First-principles data

At the PET-OMAD-S (machine-learned potential) level, tetragonal LiAgIn2Se4 (I-4, no. 82) shows a lowest optical-branch frequency at the BZ center (negative for an imaginary mode) of 43.29 cm^-1.
According to MACE-MPA-0+D3(BJ) (machine-learned potential), tetragonal bismuth oxychloride has a lowest optical-branch frequency at the BZ center (negative for an imaginary mode) of 68.36 cm^-1.
According to GGA-PBEsol, Ti2Pt2GeSi (P-4m2) has a lowest optical-branch frequency at the BZ center (negative for an imaginary mode) of 113.1 cm^-1.
According to GGA-PBE, tetragonal potassium tetrabromoplatinate(II) (P4/mmm, no. 123) ((001) biaxial strain, ε = +0.8%) has a lowest optical-branch frequency at the BZ center (negative for an imaginary mode) of 41.70 cm^-1.
According to GFN1-xTB (tight binding), GaAl2As3 (P3m1) (+2.4% biaxial strain in the (0001) plane, other dimensions held) has a lowest optical-branch frequency at the BZ center (negative for an imaginary mode) of 46.60 cm^-1.
According to PET-OMat-S (machine-learned potential), orthorhombic IrCo7Si4 (Pmm2, no. 25) has a lowest optical-branch frequency at the BZ center (negative for an imaginary mode) of -122.6 cm^-1.
At the GGA-PBE level, half-Heusler MgNiBi (F-43m) shows a lowest optical-branch frequency at the BZ center (negative for an imaginary mode) of 147.0 cm^-1.
At the GGA-PBE level, monoclinic LiLaZrTiO6 (P2/m, no. 10) shows a lowest optical-branch frequency at the BZ center (negative for an imaginary mode) of -259.7 cm^-1.
According to r²SCAN, LaYO3 (P3m1) has a lowest optical-branch frequency at the BZ center (negative for an imaginary mode) of 119.7 cm^-1.
At the SevenNet-l3i5+D3(BJ) (machine-learned potential) level, La2Ti2O7 (Cmc21) (-1% biaxial strain in the (010) plane) shows a lowest optical-branch frequency at the BZ center (negative for an imaginary mode) of 37.92 cm^-1.
At the revPBE+D3(BJ) level, 2H-tin disulfide (P-3m1, no. 164) shows a lowest optical-branch frequency at the BZ center (negative for an imaginary mode) of 208.0 cm^-1.
At the r²SCAN level, columbite titanium dioxide shows a lowest optical-branch frequency at the BZ center (negative for an imaginary mode) of 147.7 cm^-1.
According to vdW-DF-C09, rhombohedral Li2SbVO6 (R-3, no. 148) has a lowest optical-branch frequency at the BZ center (negative for an imaginary mode) of 141.5 cm^-1.
According to DFT-LDA, Ga3AlP3Sb (Pmm2) has a lowest optical-branch frequency at the BZ center (negative for an imaginary mode) of 59.92 cm^-1.
At the PET-MAD-S 1.6 (machine-learned potential) level, δ′-NbN (P63/mmc) (+2.4% uniaxial strain along [0001], other dimensions held) shows a lowest optical-branch frequency at the BZ center (negative for an imaginary mode) of 174.6 cm^-1.
At the PET-MAD-S 1.6 (machine-learned potential) level, cubic K6NI3 (Fm-3m, no. 225) shows a lowest optical-branch frequency at the BZ center (negative for an imaginary mode) of -54.01 cm^-1.
At the GGA-PBEsol level, rhombohedral NaInS2 (R-3m, no. 166) shows a lowest optical-branch frequency at the BZ center (negative for an imaginary mode) of 122.4 cm^-1.
According to r²SCAN, cubic IrAl2 (Fm-3m, no. 225) has a lowest optical-branch frequency at the BZ center (negative for an imaginary mode) of 242.3 cm^-1.
According to PBE+D3, zinc-blende GaSb (F-43m) (-0.8% uniaxial strain along [001]) has a lowest optical-branch frequency at the BZ center (negative for an imaginary mode) of 215.0 cm^-1.
At the PET-OMat-S (machine-learned potential) level, WC-type molybdenum mononitride (P-6m2, no. 187) ((0001) biaxial strain, ε = +3%) shows a lowest optical-branch frequency at the BZ center (negative for an imaginary mode) of 375.2 cm^-1.
At the MACE-MPA-0 (machine-learned potential) level, rhombohedral NiBi2PbO6 (R3, no. 146) shows a lowest optical-branch frequency at the BZ center (negative for an imaginary mode) of 79.94 cm^-1.
According to PBE+rVV10L, hcp germanium has a lowest optical-branch frequency at the BZ center (negative for an imaginary mode) of 19.34 cm^-1.
At the DFT-LDA level, orthorhombic silicon carbide (Pmma, no. 51) shows a lowest optical-branch frequency at the BZ center (negative for an imaginary mode) of 277.0 cm^-1.
According to GGA-PBE, half-Heusler TiNiSi (under biaxial strain of -3.6% in the (110) plane, other dimensions fixed) has a lowest optical-branch frequency at the BZ center (negative for an imaginary mode) of 319.4 cm^-1.
According to PBE+D4, CdZnO2 (R3m) has a lowest optical-branch frequency at the BZ center (negative for an imaginary mode) of 54.67 cm^-1.
According to optB88-vdW, trigonal zirconium ditelluride (P-3m1, no. 164) has a lowest optical-branch frequency at the BZ center (negative for an imaginary mode) of 98.90 cm^-1.
At the DFT-LDA level, trigonal Au2BiGaO4 (P-3m1, no. 164) shows a lowest optical-branch frequency at the BZ center (negative for an imaginary mode) of 30.47 cm^-1.
At the SevenNet-l3i5 (machine-learned potential) level, monoclinic YAlSi2O7 (C2, no. 5) shows a lowest optical-branch frequency at the BZ center (negative for an imaginary mode) of 102.7 cm^-1.
According to rVV10, mackinawite (FeS) (P4/nmm) has a lowest optical-branch frequency at the BZ center (negative for an imaginary mode) of 242.8 cm^-1.
According to MACE-MPA-0 (machine-learned potential), MgCdZnO3 (P3m1) has a lowest optical-branch frequency at the BZ center (negative for an imaginary mode) of 58.90 cm^-1.
At the GGA-PBE level, half-Heusler ZrCoSb (F-43m) shows a lowest optical-branch frequency at the BZ center (negative for an imaginary mode) of 198.5 cm^-1, a mean clamped-ion dielectric constant of 18.63, a n_∞ (orientational average) of 4.317 and a n_e − n_o of 0.000.
According to SevenNet-l3i5+D3(BJ) (machine-learned potential), In2GaAlO6 (Cm) has a lowest optical-branch frequency at the BZ center (negative for an imaginary mode) of 65.38 cm^-1.